Calculated properties

SnF4(001) surface, top Sn atom (originally bonded to 6 F) carrying 2 NH3, lateral cell area of 1.65 nm² / r2SCAN+rVV10 / atomic charge of Sn from Bader analysis: 2.67 e / total Bader charge of the ligands: 0.52 e / outward movement of the Sn atom: 0.97 Å / d_min(Sn–surface): 2.08 Å / CN of Sn to the surface (remaining bonds, excluding ligands): 5